Calculated properties

Calculations on Fe on Zn's site in wurtzite ZnO [P63mc] (net spin 5 μB at charge +1 and 4 μB at charge 0) with HSE06 + one-dimensional multiphonon theory (remark: other routes probably dominate; such values missed their lab check badly, and real capture can be far faster) yield a direct MPE hole capture cross section at 150 K (initial charge 0) of 6.4e-24 cm², a direct MPE hole capture cross section at 450 K (initial charge 0) of 1.7e-22 cm², a Cp (300 K, direct multiphonon capture, defect charge q = 0 before capture) of 2.3e-16 cm³/s and an Ea of the hole-capture cross-section σp(T) around 300 K (initial charge state q = 0) of 0.10 eV.